Simulation summary

We ran HSE on the Ta–Ba complex (TaHf–BaHf) in monoclinic hafnia (space group P2$_{1}$/c) (charge -2, spin 1/2, about C1 symmetry, nucleus: Hf with 7 O at 2.04 to 2.24 Å, 4.02 Å from the atom with the most spin) and found that its atomic spin population (Voronoi partitioning) is 0.004 electrons and its d-projected spin magnetization within the atom's PAW sphere is 0.004 electrons.
When one impact of a neutral 25 eV Ne atom on H/Si(100)-(2×1) (two H per dimer, one on each atom) (incident along the normal, on a line that passes 1.92 Å from Si 1.2 Å below the top and 0.14 Å from Si 2.5 Å below the top, slab at 0 K, depths below the host's highest atom, negative above it) is calculated with r²SCAN molecular dynamics (remark: one trajectory, not a mean), the E$_{kin}$ of the slab at 217.2 fs is 5.99 eV and the E$_{kin}$ of the slab at 259 fs is 5.55 eV.
When P at the W(001)/TiN(001) coincidence interface (one solute atom per 0.80 nm², matched at 8:9 surface cells, rotated by 45°, TiN strained by -0.2% and -0.2%) is calculated with r²SCAN (remark: not checked against measurements; an idealized interface, with no sites tried inside the TiN), the ΔE$_{seg}$^s, bulk W substitutional site → W fracture surface (negative if segregation is favored) is -5.02 eV.
When a Ga atom (bonded to 4 O at 1.82 to 1.89 Å) (the higher in coupling of 2 such) in amorphous In-Ga-Zn oxide (In:Ga:Zn = 1:3:6) (defect-free, quenched sample 7) is calculated with HSE06 on r²SCAN geometries (remark: such values missed their lab check; a learned potential made the glass), the gallium-71 quadrupolar coupling C_Q is 17.8 MHz.
We ran RPBE//rev-vdW-DF2 on the reaction Al(CH3)3* → Al(CH3)2* + CH3* on Al-terminated γ-TiAl(110) precovered with 6.6 I per nm² (1.37 nm² cell) (remark: the saddle has no imaginary mode on a rigid slab; the surface itself rearranges; the layer rearranges into a higher form than its reference, and a lower one may exist; may include a further rebuilding of the surface; getting through the layer probably has a higher barrier; it binds differently on the clean surface) and found that its coverage-induced shift of the transition-state energy from its clean-surface value, both relative to the gas phase is 3.32 eV.
When an In atom (bonded to 6 O at 2.02 to 2.57 Å) in amorphous InGaO_x (In/Ga = 2/1) (defect-free, quenched sample 5) is calculated with r²SCAN (remark: such values missed their lab check, which had only other elements; a learned potential made the glass), the ¹¹⁵In nuclear quadrupole coupling constant (C_Q) is -317 MHz and the quadrupolar asymmetry parameter η$_{Q}$ is 0.75.
We ran r²SCAN+rVV10 on the reaction Sn(C2H5)* + F* + Zn(C2H5)2(g) → Sn(C2H5)2* + ZnF(C2H5)(g) at a top Sn atom (originally bonded to 6 F) on (001)-oriented SnF$_{4}$ surface (1.65 nm² cell) (remark: not checked against measurements; a state may be metastable) and found that its ΔE of ligand uptake is 0.59 eV.
We ran r²SCAN on oxygen vacancy near the interface of (0001)-oriented GaN with Al$_{2}$SiO$_{5}$ (5.0 Å into the amorphous Al2SiO5 from interface 1, the Ga face, (0001), of GaN against Al2SiO5, total charge 0, reaction: the O vacancy + H2 → 2 H on its cations) (remark: one path at one site in one model; may include a change elsewhere in the stack; only H's modes are counted; not checked against measurements) and found that its zero-point energy correction to the forward activation energy, with hydrogen is 0.012 eV, its ΔZPE of the forward barrier for D is 0.008 eV, its zero-point correction to the reverse barrier with hydrogen is -0.061 eV, its ZPVE correction to the reverse reaction barrier with D is -0.043 eV, its ZPE correction to the reaction energy (H) is 0.073 eV and its reaction-energy shift from zero-point motion for ²H is 0.051 eV.
When 2H-MoTe$_{2}$:Br (P63/mmc, 6.25% Te-site substitution, [Br] = 1.6×10²¹ cm⁻³) (bulk layered crystal, periodic array of neutral dopants, at the undoped r2SCAN+rVV10 lattice, site symmetry m, no spin-orbit coupling) is calculated with TASK on r²SCAN+rVV10 geometries (remark: not checked against measurements; another form is close in energy, and other methods may prefer it), the ΔE$_{VBM}$ (doped minus undoped, host cores aligned) is -0.062 eV, the retained spectral weight at the valence band maximum (VBM) is 94 %, the bromine character of the valence band edge is 0.5 % and the difference in valence band edge energy between spin channels (minority minus majority) is 0.076 eV.
When V_O–Cl complex near the a-Al$_{2}$O$_{3}$/a-SiO$_{2}$ interface (1.2 Å into the amorphous Al2O3 from interface 1) is calculated with HSE (remark: one site in one model; a metastable level; includes a wider rearrangement of the stack; this method missed its lab check), the defect level (0/-1) above E$_{V}$ of a-Al$_{2}$O$_{3}$ is 4.38 eV.
We ran HSE on Ca on Ga's site next to Mn on Ga's site in wurtzite GaN (space group P63mc) (charge 0, spin 3/2, about Cs symmetry) and found that its net spin magnetization summed over all Ca sites is 0.00 electrons, its net spin magnetization summed over all Ga sites is 0.10 electrons, its net spin magnetization summed over all Mn sites is 3.03 electrons and its net spin magnetization summed over all N sites is -0.13 electrons.
When an O atom (bonded to 1 In and 2 Ga; 2.61 Å from the defect) at an O vacancy (charge 0; the missing O was bonded to 1 In and 2 Ga; nearest metals In at 1.6 Å, Ga at 1.7 Å, Ga at 2.2 Å, Zn at 3.4 Å and Zn at 3.5 Å) in In-Ga-Zn oxide (amorphous, 2:1:1 metal atomic ratio) is calculated with r²SCAN (remark: not checked against measurements; a learned potential made the glass; with the core hole its sign may differ), the initial-state O 1s core-level binding energy shift relative to the O average in the defect-free film is 0.56 eV and the initial-state oxygen 1s core-electron binding energy minus that of the same atom without the defect is 0.31 eV.
We ran r²SCAN+rVV10 on hydroxylated MgO(111), with 13.1 bridging OH per nm², after adsorbing 4.4 HCl per nm² (0.92 nm² cell) (remark: a rebuilt layer, which a real surface needn't reach) and found that its change in the vacuum level from the unmodified surface, with potentials aligned deep in the slab is 3.41 eV.
When a single Pd adatom on Os(0001) is calculated with transition-state theory on RPBE with r²SCAN+rVV10's prefactor (remark: the same calculation in r2SCAN+rVV10 missed its lab check on barriers), the jump rate per path along the easiest diffusion direction at 25 °C is 2.5e+09 s⁻¹, the jump rate per path along the easiest diffusion direction at 100 °C is 9.8e+09 s⁻¹ and the jump rate per path along the easiest diffusion direction at 250 °C is 4.6e+10 s⁻¹.
We ran HSE on the Si–Mg complex (SiC–MgC) in diamond (carbon) (charge -1, spin 1/2, about Cs symmetry, nucleus: C with 3 C at 1.45 to 1.53 Å and 1 Mg at 1.83 Å, 2.3 Å from the atom with the most spin) and found that its isotropic HFCC for ¹³C is 125 MHz, its b(¹³C) (where A∥ = a + 2b) is 35.9 MHz, its atomic spin population (Voronoi partitioning) is 0.286 electrons, its atomic s spin population ρ$_{s}$ (PAW sphere) is 0.023 electrons and its atomic p spin population ρ$_{p}$ (PAW sphere) is 0.193 electrons.
When Be on C's site in TiC (space group Fm-3m) (rich limits set by the pure elements or spontaneous vacancies, ignoring other compounds) is calculated with PBEsol on r²SCAN geometries (remark: not checked against measurements), the heat of solution of bulk beryllium at the Ti-rich limit is 2.04 eV and the heat of solution of bulk beryllium at the C-rich limit is 2.71 eV.
We ran rev-vdW-DF2 on the band of the rock of CH3 bonded to Si (mixed with the antisymmetric Si-C stretch of CH3 bonded to Si; the 2nd highest in wavenumber of 3 such; 2 modes per cell) at the reacting site after the step SiHMe3 → SiMe3* + H* on Ir(111) (clean) (1.0 nm² cell) (remark: not checked against measurements; the product may have lower forms) and found that its out-of-plane IR intensity per cell is 0.0 km/mol.
We ran r²SCAN on HSE06 geometries on substitutional Cr on the Ti site (CrTi) in rutile (titania) (charge 0, spin 1, about C2 symmetry, nucleus: O with 1 Cr at 1.76 Å and 2 Ti at 2.09 Å, 1.76 Å from the atom with the most spin) and found that its electric quadrupole interaction constant eQV_zz/h of O-17 is 2.46 MHz and its atomic spin population (Voronoi partitioning) is -0.085 electrons.
We ran PBEsol on r²SCAN+rVV10 geometries on a wurtzite-structured Al$_{0.67}$Sc$_{0.33}$N(0001) thin film with ruthenium (0001) top and bottom electrodes shorted together (8 cation planes thick, ordered alloy with zigzag chains of the rarer cation, hcp Ru strained to fit the film, abrupt single-domain model, with 2/3 N added for each outermost cation at its top interface, polarized toward the top interface) (remark: not checked against measurements) and found that its internal electric field along the film normal (positive along the polarization) is 3.7 MV/cm.
We ran r²SCAN+rVV10 on the band of the symmetric Cu-N stretch of N bonded to two C and two Cu (mixed with the motion of the slab's own bonds; one mode per cell) at the reacting site after the step SiMe3(NMe2) → SiMe3* + NMe2* on Cu(110) (clean) (1.1 nm² cell) (remark: the product may have lower forms) and found that its mean bond distance of the stretching bonds is 1.974 Å, its Cartesian interatomic force constant along the bond is 5.8 eV/Å² and its assigned motion's contribution to the vibrational band is 38 %.
We ran LAK on r²SCAN+rVV10 geometries on Ru-doped 2H-MoSe$_{2}$ (P63/mmc) with 4.17% of Mo sites substituted (6.7×10²⁰ cm⁻³) (bulk layered crystal, periodic array of neutral dopants, at the undoped r2SCAN+rVV10 lattice, site symmetry mm2, no spin-orbit coupling) (remark: not checked against measurements; another form is close in energy, and other methods may prefer it) and found that its ΔE on doping of the lowest split VBM level is -0.084 eV, its SW of the lowest VBM sublevel is 84 %, its dopant-induced energy shift of the second-lowest-lying state split from the valence-band edge is 0.240 eV and its spectral weight carried by the second-lowest component of the split valence band maximum is 12 %.
We ran r²SCAN on an O atom (bonded to 1 In, 1 Ga and 1 Zn; 2.99 Å from the defect) at an O vacancy holding one H (charge +1; as H on metal; the missing O was bonded to 1 In and 2 Zn; nearest metals Zn at 1.7 Å, Zn at 1.7 Å, Zn at 2.8 Å, In at 3.0 Å and In at 3.3 Å) in amorphous In-Ga-Zn oxide (In:Ga:Zn = 1:1:4) (remark: such values missed their lab check; a learned potential made the glass; includes a lasting rearrangement of the glass) and found that its ¹⁷O quadrupolar coupling constant C_Q is 3.99 MHz and its quadrupolar asymmetry parameter η$_{Q}$ is 0.11.
When the Si–Ge complex (SiAl–GeAl) in alpha-aluminum oxide (space group R$\bar{3}$c) (in its lowest form at each charge) is calculated with DD-r²SCAN (remark: not checked against measurements), the transition level ε(0/2−) measured from the VBM is 7.87 eV, the pressure coefficient of the (0/-2) transition level relative to the valence band maximum is 47 meV/GPa and the pressure coefficient of the (0/-2) transition level relative to the conduction band, as depth below the CBM is 3 meV/GPa.
We ran LAK on r²SCAN geometries on an O atom (bonded to 1 Ga and 3 Zn; 3.23 Å from the defect) at an O vacancy (charge +2; the missing O was bonded to 1 Ga and 3 Zn; nearest metals Zn at 2.3 Å, Zn at 2.8 Å, Zn at 3.3 Å, Zn at 3.3 Å and Zn at 3.6 Å) in amorphous GaZnO_x (Ga/Zn = 1/2) (remark: such values missed their lab check; a learned potential made the glass; includes a lasting rearrangement of the glass) and found that its ¹⁷O quadrupolar coupling constant C_Q is 2.46 MHz.
We ran RPBE//rev-vdW-DF2 on the dissociation of adsorbed HCHO into HCO* and H* on Ru(0001) bearing 2.9 trimethylenemethane per nm² (1.02 nm² cell, tmm: trimethylenemethane) (remark: any barrier to entering the layer is left out) and found that its E$_{TS}$ − E(gas-phase reactant) is 0.41 eV.
We ran r²SCAN on HSE06 geometries on a vacant C site paired with substitutional vanadium on the Si site in 4H-silicon carbide (space group P6$_{3}$mc) (4H polytype, charge +1, spin 1, on the hexagonal site of C and the hexagonal site of Si, about C3v symmetry, nucleus: Si with 4 C at 1.88 to 1.89 Å, 3.28 Å from the atom with the most spin, mean of 3 alike) and found that its atomic spin population (Voronoi partitioning) is 0.005 electrons.
We ran optB86b-vdW on monolayer SnS2 on a polar monolayer of CuGaP2Se6 (√3×√3 on 1×1 cells, rotated by 30°, the polar layer strained to fit, as the polar layer's dipole switches from away from SnS2 to toward it) (remark: not checked against measurements; sensitive to the choice of valence shells) and found that its energy change per unit area is -1.08 meV Å⁻².
When the etch step (*Ge)2(*GeH)Ge(OH) + HF(g) + H2O(g) → (*Ge)(*GeH)GeF(OH) + *GeH + H2O(g) (HF breaking the Ge-Ge back bond, with H2O as the proton's relay) on (100)-oriented germanium (2×1 surface, 1 OH + 1 H on each dimer, all OH on one side of the dimer row) (at the Ge that starts bonded to O at 1.80, Ge at 2.44, Ge at 2.45 and Ge at 2.52 Å, whose 2.44 Å bond breaks, 1.28 nm² cell) is calculated with r²SCAN+rVV10 (remark: its k-points omit Γ, so the gap may be too wide), the highest occupied orbital energy of the initial slab on the absolute vacuum scale is -5.08 eV, the vacuum-referenced lowest unoccupied eigenvalue of the slab prior to the step is -3.68 eV and the top of the slab's occupied states relative to vacuum at the end of the step, with any evolved gas removed is -5.43 eV.
When diffusion of the O interstitial or interstitialcy along the (0001) twin boundary in WC-type TaN is calculated with GGA-PBEsol (remark: not checked against measurements), the E$_{segr}$ vs the same defect in bulk TaN (<0 = bound) is 0.12 eV.
When an O atom (bonded to 3 Ga at 1.83 to 1.93 Å) in Ga$_{2}$O$_{3}$ in the amorphous phase (defect-free, quenched sample 7) is calculated with r²SCAN (remark: such values missed their lab check; a learned potential made the glass), the ¹⁷O quadrupolar coupling constant C_Q is 5.52 MHz and the quadrupolar asymmetry parameter η$_{Q}$ is 0.33.
We ran HSE06 on r²SCAN+rVV10 geometries on ZrO$_{2}$:Ga (Pca2₁, 6.25% cation-site substitution, 1.56% of O sites vacant for charge balance) ((001) film at +1% biaxial strain, one quasi-random Zr30Ga2O63 cell, uniform polarization reversal with oxygen crossing the cation planes, through Pbcm) (remark: not checked against measurements) and found that its energy barrier to polarisation reversal, ΔE$_{b}$ is 175.9 meV per formula unit.
We ran rev-vdW-DF2 on an ordered monolayer of the alkyne C6H10 (R-C≡CH → RCC* + ½ H2, R = butyl) on clean (110) facet of NiAl (3.46 molecules per nm², 2 per cell) and found that its N$_{gauche}$ in the tails is 0 per cell, its average number of bonds to the surface is 5 per molecule, its average length of the bonds between the molecule's carbon and surface nickel is 2.01 Å and its average length of the bonds between the molecule's carbon and surface aluminum is 2.25 Å.